PBEsol gives the (105) surface of CaCo2Si2 (space group I4/mmm) (no spin) a vacuum work function of 3.37 eV.

r2SCAN predicts that an orthorhombic HfZrSb(210) slab (space group No. 62) has a vacuum work function of 3.98 eV.